DFT results

According to PBEsol, the (101) surface of Ti2Ni2Al (P4/mbm) (9.6 Å film) has an average DOS within approximately ±0.2 eV of the Fermi level of 0.813 states/eV per atom.

At the HSE06+D3(BJ) level, a sheet of Ta2Te3 (C2/m) (2 layers) shows an average DOS within approximately ±0.2 eV of the Fermi level of 0.264 states/eV per atom.

According to N12, the (110) surface of Ba2LuWO6 (Fm-3m) (11.7 Å film) has an average DOS within approximately ±0.2 eV of the Fermi level of 0.415 states/eV per atom.

According to PBEsol, the rhombohedral SnFe3Ge(10-11) surface (R-3m, rhombohedral) (12.7 Å thick film) has an average DOS within approximately ±0.2 eV of the Fermi level of 0.717 states/eV per atom, a spin polarization P close to the Fermi level of -3.72 % and a maximum site-projected spin moment of 2.184 Bohr magnetons.

At the PBEsol level, the rhombohedral ZnRh2Ba(11-20) surface (R3m, rhombohedral) (10.9 Å thick film) shows an average DOS within approximately ±0.2 eV of the Fermi level of 1.077 states/eV per atom.

At the HISS level, the (10-11) surface of AlB2-type TaB2 (P6/mmm) (8.3 Å film) shows an average DOS within approximately ±0.2 eV of the Fermi level of 0.157 states/eV per atom.

At the PBEsol level, the (11-20) surface of CoPt3 (R-3m) (6.8 Å film) shows an average DOS within approximately ±0.2 eV of the Fermi level of 1.295 states/eV per atom, a spin polarization P close to the Fermi level of -13.46 % and a maximum site-projected spin moment of 2.117 Bohr magnetons.

According to HISS, a (010) slab of Zn5Co6Hf (t_film ≈ 12 Å, surface ∥ parent {110}_cubic, outermost Zn → In) has an average DOS within approximately ±0.2 eV of the Fermi level of 0.257 states/eV per atom.